Q: What does r2SCAN+rVV10 give for CO2 adsorbed on Si(100)-(2×1), with one Cl on each dimer atom (coverage 0.85 per nm², intact) (remark: not checked against measurements)?
A: The electronic adsorption energy ΔE_ads, exothermic negative is -0.15 eV.

Task: estimate the r2SCAN result for an O atom (bonded to 1 In, 1 Ga and 1 Zn; 2.69 Å from the defect) at interstitial H (charge -1; as a hydroxyl; nearest metals Zn at 2.4 Å, Zn at 2.4 Å, Zn at 2.5 Å, Zn at 2.5 Å and Ga at 2.6 Å) in reduced-density amorphous InGaZnO4 (ρ = 4.75 g cm⁻³) (remark: not checked against measurements; a learned potential made the glass; it may ionize in a larger cell; metals trap two of the electrons, and in HSE06 such forms are almost never as stable as charge +1; without the cell's charged background, about 0.2 eV higher per unit of positive charge; with the core hole its sign may differ).
Answer: O 1s binding energy shift without final-state effects, relative to the O average in the defect-free film -0.66 eV and initial-state oxygen 1s core-electron binding energy minus that of the same atom without the defect -0.37 eV

Task: estimate the rev-vdW-DF2 result for H2* dissociation to 2 H* on Cp/Mo(110) at 2.3 Cp/nm² (A = 1.75 nm²) (remark: this method missed its lab check on clean surfaces' barriers; the clean surface's value is doubtful; the clean surface's cell may differ in width).
Answer: change in apparent activation energy relative to the clean surface, both measured from the gas phase -0.09 eV

Q: What does detailed balance with unit sticking on rev-vdW-DF2 give for SiHBr3 on the Si/Ti-terminated C54 TiSi2(131) surface (a < b < c setting) (remark: this method missed its lab check on binding energies; some starts fell apart, so it may be short-lived)?
A: The base-10 logarithm of the desorption rate constant in s⁻¹ at 200 °C is 3.9, the base-10 logarithm of the desorption rate constant in s⁻¹ at 300 °C is 6.0 and the base-10 logarithm of the desorption rate constant in s⁻¹ at 400 °C is 7.5.

Task: estimate the one-shot HSE06 on r2SCAN+rVV10 orbitals and geometries result for a free-standing HfO2 slab (parent phase: monoclinic P21/c, orientation: (110), cation layers: 6) (uncovered surfaces) (remark: this method missed its lab check; the k-mesh can miss a band edge).
Answer: E_vac − E_VBM(bulk) averaged over both surfaces 6.91 eV

Q: What does LDA give for Co at the Σ5 (210)[001] symmetric tilt grain boundary in fcc Cu (substituting for Cu, 3.5 solute atoms per nm²) (remark: the solute's site lies off the boundary plane)?
A: The Co solute magnetic moment is 1.32 μB.

Task: estimate the scalar-relativistic r2SCAN result for an isolated pair of neutral C and Mg atoms (lowest electronic state found, spin-unrestricted).
Answer: mean-square total spin ⟨S²⟩ at a distance of 0.7 Å 2.01, mean-square total spin ⟨S²⟩ at a distance of 0.8 Å 0.00, mean-square total spin ⟨S²⟩ at a distance of 0.9 Å 0.00, mean-square total spin ⟨S²⟩ at a distance of 1 Å 0.00, mean-square total spin ⟨S²⟩ at a distance of 1.1 Å 2.01 and mean-square total spin ⟨S²⟩ at a distance of 1.2 Å 2.01

Q: What does LDA on r2SCAN+rVV10 geometries give for an isolated slab with 8 metal-atom layers built from bulk ferroelectric Pca21 Hf0.5Zr0.5O2 in the (101) orientation (polar c axis, alternating Hf/Zr planes, 2 × (O → 2 F) per 37 Å² surface cell on each side) (remark: not checked against measurements; includes the effect of the field from its faces' net charge; it may have no barrier to the lower form; only metastable)?
A: The surface excess energy per unit area, averaged over the top and bottom surfaces and referenced to the crystal and free HF and H2O at 0 K is -0.246 J/m^2, the excess energy over the bulk monoclinic (P21/c) polymorph and free HF and H2O molecules at 0 K is -27.2 meV per cation and the total-energy change per oxygen atom of the bare film replaced by 2 F, with uptake of HF and release of H2O (exothermic if negative) is -2.643 eV.

Task: estimate the r2SCAN+rVV10 result for Pca21-phase HfO2 doped with 3.12% Y and 3.12% Gd (cation-site basis) and containing 1.56% compensating O vacancies (O-site basis) (unstressed, one Hf30YGdO63 SQS, uniform polarization inversion, polar → tetragonal → reversed polar) (remark: not checked against measurements; the tetragonal structure is distorted).
Answer: switching barrier Eb 69.5 meV per formula unit, energy difference between the reversed and initial states at fixed dopant positions 21.4 meV per formula unit and spontaneous polarization Ps (half the switched charge along c) 49.1 μC/cm2

Q: What does r2SCAN-D4/SMD//B3LYP-D4 give for ethylenediamine-mediated hydrolysis of the Si–O linkage in the SiO2 model compound SiF3-OSiH3 under aqueous conditions (3 additional explicit water molecules, 1 M etchant, associative mechanism) (remark: this method missed its lab check; no saddle was found, so a constrained structure stands in for it; in ωB97M-V/SMD it lies below a neighboring minimum, so is no barrier from that side)?
A: The Gibbs free energy of the first transition state (Si-O bond formation and H transfer) relative to the separated reactants at 25 °C is 26.0 kJ mol⁻¹.

Q: What does RPBE-D3//r2SCAN+rVV10 give for amorphous SiO2 bearing 4.1 OH per nm², with adsorbed XeF2 (coverage 0.69 per nm², reacted: split into XeF (on O) and F (on Si), 1 Xe-F bond opened) (remark: the same calculation in r2SCAN+rVV10 missed its lab check; one small patch, and a learned potential made the glass; the surface is metastable, as it has a lower form; other products may be lower)?
A: The reactive chemisorption energy, gas-phase reference (negative = exothermic) is -0.97 eV.

Q: What does ωB97M-V//ωB97X-D3(BJ) give for gaseous Ru(allyl)I (name: (allyl)iodoruthenium)?
A: The E(anion, optimized) − E(anion, neutral geometry) is -0.09 eV.

Q: What does ωB97X-D3(BJ) give for gaseous AuCl(CNMe) (name: chloro(methyl isocyanide)gold)?
A: The Hirshfeld charge on Au is 0.20 e, the Hirshfeld charge on Cl is -0.39 e and the Hirshfeld charge on the methyl isocyanide ligand is 0.19 e.

Task: estimate the r2SCAN result for a Zn atom (bonded to 4 O; to 5 O without the defect; 2.45 Å from the defect) at an O vacancy holding one H (charge -1; as H on metal; the missing O was bonded to 1 In and 3 Zn; nearest metals Ga at 1.5 Å, In at 1.8 Å, Zn at 2.5 Å, Zn at 2.6 Å and Zn at 3.3 Å) in amorphous In-Ga-Zn oxide (In:Ga:Zn = 1:1:4) (remark: not checked against measurements; a learned potential made the glass; metals trap two of the electrons, and in HSE06 such forms are almost never as stable as charge +1; without the cell's charged background, about 0.2 eV higher per unit of positive charge; with the core hole its sign may differ).
Answer: Zn 1s binding energy shift without final-state effects, relative to the Zn average in the defect-free film 0.07 eV and initial-state zinc 1s core-electron binding energy minus that of the same atom without the defect 0.36 eV

Q: What does HSE06 give for an Au atom occupying a Ga lattice site in wurtzite GaN (space group P63mc) (M_tot = 2 μ_B at q = 0, M_tot = 1 μ_B at q = -1) (remark: such values missed their lab check)?
A: The lattice relaxation energy in charge state 0, starting from the relaxed structure of charge state -1 is 0.44 eV, the electron–phonon coupling strength (Huang–Rhys factor) in charge state 0, from the geometry of charge state -1 is 16, the ħΩ (charge 0, 0/-1 configuration coordinate) is 20 meV, the lattice relaxation energy in charge state -1, starting from the relaxed structure of charge state 0 is 0.45 eV, the electron–phonon coupling strength (Huang–Rhys factor) in charge state -1, from the geometry of charge state 0 is 16 and the ħΩ (charge -1, 0/-1 configuration coordinate) is 21 meV.

Q: What does r2SCAN give for an In atom (neighbours O at 2.06, 2.17, 2.18 and 2.31 Å; nearest metal Zn at 3.01 Å; 2.12 Å from the defect) with the most spin in its sphere at an O vacancy (charge +1; the missing O was bonded to 3 In and 1 Zn; nearest metals Zn at 2.0 Å, In at 2.1 Å, In at 2.5 Å, In at 3.0 Å and Zn at 3.6 Å) in amorphous In-Ga-Zn oxide (In:Ga:Zn = 4:2:3) (remark: not checked against measurements; a learned potential made the glass; it may ionize in a larger cell; this method's Ga and In couplings were 30 to 70% too small in two measured radicals; the isotropic part lacks core polarization; this form is never the stable one in HSE06)?
A: The isotropic part of the ¹¹⁵In hyperfine tensor is 2397 MHz, the ¹¹⁵In hyperfine interaction along the principal axis of weakest coupling is 2352 MHz, the A_mid(¹¹⁵In) (hyperfine principal value of intermediate magnitude) is 2356 MHz and the ¹¹⁵In hyperfine interaction along the principal axis of strongest coupling is 2484 MHz.